First-principles data

With PBEsol on HSE06 geometries, we obtain for interstitial N (N$_\text{i}$) in corundum (Al$_{2}$O$_{3}$) (charge 0, spin 1/2, about C1 symmetry, nucleus: Al with 5 O at 1.83 to 2.08 Å and 1 N at 1.92 Å, 1.92 Å from the atom with the most spin) (remark: the isotropic part lacks core polarization) a ²⁷Al isotropic hyperfine coupling constant of -15.0 MHz and an axial part b of the aluminum-27 hyperfine interaction (A∥ = A$_{iso}$ + 2b) of 0.78 MHz.
Calculations on a vacancy of Al next to interstitial H in wurtzite AlN [P63mc] (charge +1, spin 3/2, about Cs symmetry, nucleus: Al with 4 N at 1.87 to 1.88 Å, 1.88 Å from the atom with the most spin, mean of 2 alike, the higher in isotropic coupling's size of 2 such) with PBEsol on HSE06 geometries (remark: a state with opposed spins is lower; the ground state is unsure; the isotropic part lacks core polarization) yield a ²⁷Al isotropic hyperfine coupling constant of -8.33 MHz and an axial part b of the aluminum-27 hyperfine interaction (A∥ = A$_{iso}$ + 2b) of 0.34 MHz.